Q: What does B3LYP-D4/C-PCM give for the third transition state in the aqueous cleavage of the Si-O bond of Si(C6H5)(OH)2-OSiH3 (a cluster model of a low-k film or a silane's monolayer) by H3PO4 (3 further explicit waters, etchant at 1 mol/L, associative path; at this point: Si-O breaks)?
A: The Si–O(leaving group) distance is 2.293 angstrom and the unsigned wavenumber of the imaginary mode is 78 1/cm.

Task: estimate the B3LYP-D4/C-PCM result for the third transition state for cleavage of the Si–O bond in the SiO2 cluster model SiF3-OSiH3 by HF2⁻ in aqueous solution (6 further explicit waters, etchant at 1 mol/L, associative path; at this point: H transfer).
Answer: Si–O(leaving group) distance 1.848 angstrom and unsigned wavenumber of the imaginary mode 310 1/cm

Q: What does B3LYP-D4/C-PCM give for the second transition state in the aqueous cleavage of the Si-O bond of Si(CH3)2(OH)-OSiH3 (a cluster model of a low-k organosilicate) by OH⁻ with N(CH3)4⁺ (3 further explicit waters, etchant at 1 mol/L, its parts already together, associative path; at this point: Si-O breaks)?
A: The Si–O(leaving group) distance is 2.285 angstrom and the unsigned wavenumber of the imaginary mode is 147 1/cm.

Task: estimate the B3LYP-D4/C-PCM result for the second intermediate in the aqueous cleavage of the Si-O bond of SiF3-OHf(OH)3 (a cluster model of a silicate of Hf) by acid hydrolysis with H3O⁺ (3 further explicit waters, etchant at 1 mol/L, associative path; at this point: adduct).
Answer: Si–O(leaving group) distance 1.797 angstrom